{"compound": "monoclinic Hg3Cd3Se2Te4", "space_group": "Cm, No. 8", "system": "under uniaxial strain of +1.2% in the [010] direction", "method": "r²SCAN+rVV10", "total energy per atom referenced to zero strain [meV per atom]": 0.543, "longitudinal stress in uniaxial tension (+) or compression (−) [GPa]": 0.442}
{"compound": "H2Hg2O3", "space_group": "P-3m1", "system": "on the lattice of H2Cd2O3", "method": "r²SCAN+D3(BJ)", "average nearest-neighbor distance ⟨dNN⟩ [Å]": 1.559, "mean distance between the mercury site and the 6 closest atoms [Å]": 2.362}